First-principles data

compound, symmetry, functional, remark, E_form [eV per atom], measured
AlInGa2P3As, Ima2, PET-OMat-S (machine-learned potential), -, -0.38, -
GaAlN2, P3m1, r²SCAN+SOC, -, -1.14, -
CdZnSn2O6, R3, LDA, doubtful: it includes the strain energy of another functional's geometry, -1.65, -
InY2AlN4, P-4m2, MACE-MPA-0 (machine-learned potential), -, -1.00, -
NbHfS4, P-3m1, PBE+D3(BJ), -, -1.38, -
YSc2N3, Immm, PBE, -, -1.80, -
AuCu2Ti, F-43m, SevenNet-l3i5 (machine-learned potential), -, -0.21, -
ZrMoO2, P-6, PBE, -, -1.62, -
Sr5Hg4Al, P4/mmm, PBEsol, -, -0.48, -
MnWSi2, Amm2, r²SCAN+rVV10, doubtful: it includes the strain energy of another functional's geometry, 0.03, -
CsKMn2F6, P4/mmm, PBE+U, -, -3.02, -
AgIn2Au, Cmmm, LDA, -, 0.03, -
Ta2O5, Pmmn, PBE, doubtful: it includes the strain energy of another functional's geometry, -2.94, Ta2O5 (phase not stated): formation enthalpy -2091.6 kJ/mol (298 K)
Ru2MoGe2Si4, Cm, PBE, -, -0.28, -
VNF, Cmmm, PBEsol, not the ground state, -1.43, -
TaNbMo2Al12, Pmmm, vdW-DF, doubtful: it includes the strain energy of another functional's geometry, -0.29, -
Al3P2As, Cm, optB86b-vdW, doubtful: it includes the strain energy of another functional's geometry, -0.60, -
NaTiO3, P4mm, PBE, -, -2.16, -
YTlTe2, I4/mcm, WC, doubtful: it includes the strain energy of another functional's geometry, -0.86, -
PbZn3S4, P3m1, r2SCAN, -, -0.81, -
Au4InSb, F-43m, rSCAN, doubtful: it includes the strain energy of another functional's geometry, 0.04, -
Heusler Rh2MnSi, -, PET-OMat-S (machine-learned potential), -, -0.58, -
ZnGa2Se4, Ama2, optB86b-vdW, doubtful: it includes the strain energy of another functional's geometry, -0.61, -
MoOs2Al, Fm-3m, LDA, -, -0.14, -
lithiophilite (LiMnPO4), -, PBEsol, not the ground state, -2.17, -
CdSnSSe, Pmm2, PBE, -, -0.42, -
AgGaC, F-43m, PET-OMAD-S (machine-learned potential), -, 1.08, -
TiNbC2, Fd-3m, PBE, doubtful: it includes the strain energy of another functional's geometry, -0.79, -
PbCdSe2, P3m1, rSCAN, -, -0.57, -
HfMoN2, P-6m2, PBE, -, -0.90, -
Sc2TaAsN4, P-6m2, PET-MAD-S 1.6 (machine-learned potential), -, -1.16, -
Al8P5As2Sb, R3m, vdW-DF-C09, -, -0.49, -